DFT results

NaAgF2 [P6_3/mmc]
functional: TASK
50th-percentile optical transition energy: 12.27 eV